Simulation summary

LiNbO3-type ZnGeO3 (space group R3c), +2% uniaxial deformation along [11-20], cell otherwise fixed by r2SCAN meta-GGA => E_strain 4.814 meV atom⁻¹, σ_uniaxial (tensile > 0) 7.969 GPa
Al1 In2 N3 (space group P3m1), -1.5% uniaxial deformation along [0001], cell otherwise fixed by N12 => E_strain 3.244 meV atom⁻¹, σ_uniaxial (tensile > 0) -4.914 GPa
P1 Sc4 Se3 (space group Pm-3m), +1% biaxial strain parallel to (111) by TM => E_strain 1.393 meV atom⁻¹, average of the two in-plane principal stresses (tension taken as positive) 1.302 GPa
zinc-blende CdTe (space group F-43m), -2% biaxial strain in the (110) plane by r2SCAN meta-GGA => E_strain 5.681 meV atom⁻¹, average of the two in-plane principal stresses (tension taken as positive) -1.290 GPa
C1 Si7 (space group Pmm2), +2.4% uniaxial deformation along [010], cell otherwise fixed by r2SCAN meta-GGA => E_strain 7.141 meV atom⁻¹, σ_uniaxial (tensile > 0) 5.356 GPa
ordered Cd0.25Zn0.75O (space group R3m), (11-20)-plane biaxial strain: -2.4%, cell clamped out of plane by DFT (PBEsol) (remark: doubtful: two programs disagree under PBEsol) => E_strain 14.21 meV atom⁻¹
ordered Ba0.8Sr0.2O (space group I4/m), applied [110]–[001] shear of +3.38% by rigid-ion Morse (force field) => E_strain 1.333 meV atom⁻¹, σ_shear 0.631 GPa
Bi2 Sn1 Zn1 (space group I-42d), -1.5% [001] uniaxial strain by HISS => E_strain 1.034 meV atom⁻¹, σ_uniaxial (tensile > 0) -0.632 GPa
InAlP2 (space group P-4m2), +1.5% biaxial strain in the (110) plane by DFT-LDA => E_strain 3.176 meV atom⁻¹, average of the two in-plane principal stresses (tension taken as positive) 1.586 GPa
Al1 Ga2 In1 S4 Se2 (space group P1), +0.8% [010] uniaxial strain by DFT (PBEsol) => E_strain 0.195 meV atom⁻¹, σ_uniaxial (tensile > 0) 0.340 GPa
body-centered tetragonal In, -2% [001] uniaxial strain by PBEsol+D3(BJ) (remark: doubtful: the k-mesh, or the interpolation on it, may be too coarse) => E_strain 1.272 meV atom⁻¹, σ_uniaxial (tensile > 0) -0.189 GPa
B19 VPt (space group Pmma), +1.5% uniaxial strain along [001] by PET-OMAD-S (machine-learned potential) => E_strain 3.400 meV atom⁻¹, σ_uniaxial (tensile > 0) 5.045 GPa
ordered ZnS0.5Se0.5 (space group P3m1), +0.5% biaxial strain parallel to (0001) by Stillinger-Weber (force field) => E_strain 0.465 meV atom⁻¹, average of the two in-plane principal stresses (tension taken as positive) 0.639 GPa
Ag1 Cs1 Po1 (space group P4/nmm), +3% biaxial strain parallel to (001) by PBEsol+D3(BJ)-ATM+SOC => E_strain 5.692 meV atom⁻¹, average of the two in-plane principal stresses (tension taken as positive) 0.871 GPa
ScInZnSe3 (space group Cmcm), +2% biaxial strain in the (010) plane by r2SCAN meta-GGA => E_strain 5.187 meV atom⁻¹, average of the two in-plane principal stresses (tension taken as positive) 1.626 GPa
Br1 S2 Sb2 Sc1 Se2 (space group C2/m), -1% [010] uniaxial strain by SevenNet-0+D3(BJ) (machine-learned potential) => E_strain 0.434 meV atom⁻¹, σ_uniaxial (tensile > 0) -0.582 GPa